{"formula": "isolated Co atom adsorbed on 1L-WS2 at +3% biaxial strain", "xc": "r2SCAN+rVV10", "shortest interatomic distance to S at the equilibrium adsorption site (lowest in energy) [Å]": 2.12, "height above the topmost atom of the clean surface at the most stable adsorption site [Å]": 0.95, "QTAIM (Bader) charge at the minimum-energy site [e]": 0.50, "absolute Hirshfeld spin moment of the adatom at its most stable site [μB]": 1.17}
{"formula": "V_O near the Al2O3/Si(001) interface", "case": "2.8 Å into the amorphous Al2O3 from interface 1, the upper (001) face of Si against Al2O3, total charge 0, reaction: the O vacancy + H2 → 2 H on its cations", "xc": "RPBE", "remark": "one path at one site in one model; not checked against measurements", "forward activation energy [eV]": 0.81, "reverse barrier [eV]": 1.75, "ΔE_rxn [eV]": -0.94}
{"formula": "gas-phase dissociative ionization e⁻ + B(iPr)3 → B(iPr)2 + iPr⁺ + 2 e⁻", "xc": "PBE0-D3(BJ)//ωB97X-D3(BJ)", "remark": "not checked against measurements", "thermochemical threshold at 0 K [eV]": 11.26}
{"formula": "W", "sg": "Im-3m", "case": "step along [0-11] (that of faces tilted towards (100)) on the (211) surface, unreconstructed, one layer high, from the vicinal (12 5 5) surface with terraces 15.5 Å wide", "xc": "RPBE on rescaled PBEsol geometries", "remark": "such dipoles came out smaller than the few measured ones", "dipole moment per step-edge period μ_step (positive for a work function decrease) [D]": 0.229}
{"formula": "hexagonal La2O3, clean (0001) surface", "case": "ordered monolayer of the amine C8H19N (R-NH2 → RNH2*, R = octyl), 2.99 molecules per square nanometre, with 2 in the computational cell", "xc": "optB88-vdW on rev-vdW-DF2 geometries", "remark": "this kind of calculation missed its lab check; such changes were mostly too negative", "work function shift relative to the uncoated surface, from the vacuum potential step in the absence of band bending [eV]": -1.14}
{"formula": "SiO2(0001) (α-quartz, 9.7 geminal silanols/nm²)", "case": "surface O atom (bonded to Si, and to Al of the adsorbate; level with the adsorbate-free surface's top heavy atom) beside reacted Al(NMe2)3 (turned into C6H20AlN3 (with H2 from the slab, on O)), coverage 0.70 × 10¹⁴ cm⁻²", "xc": "r2SCAN ΔSCF on r2SCAN+rVV10 geometries", "remark": "its lab check passed, but had no case like this; other products may be lower", "EB(O 1s) (adsorbate-free surface E_vac = 0, calibrated to one experimental line) [eV]": 537.18, "O 1s binding energy shift relative to the substrate peak [eV]": -0.83, "initial-state contribution to the substrate-referenced oxygen 1s binding-energy shift [eV]": -0.68, "final-state (screening) contribution to the O 1s binding energy shift from the substrate line [eV]": -0.15}
{"formula": "CH2N* → HCN* + H* on N-precovered, Si-terminated Mo3Si(110) (11.8 N/nm²)", "case": "cell cross-section 1.35 nm^2", "xc": "optB88-vdW//rev-vdW-DF2", "remark": "not checked against measurements; the surface itself rearranges; the layer rearranges into a higher form than its reference, and a lower one may exist; the layer has a lower arrangement that the search missed; may include a further rebuilding of the surface", "reaction energy for separately adsorbed reactants and products [eV]": -0.10}
{"formula": "H loss from adsorbed SiHCl3 to give SiCl3* and H* on the Co/Si termination of CoSi(100) after preadsorption of 4.3 PF3/nm²", "case": "cell cross-section 1.17 nm^2", "xc": "optB88-vdW//rev-vdW-DF2", "remark": "the same calculation in rev-vdW-DF2 missed its lab check on clean surfaces' barriers; it binds differently on the clean surface; the clean surface's value is doubtful", "coverage-induced shift of the transition-state energy from its clean-surface value, both relative to the gas phase [eV]": 0.54}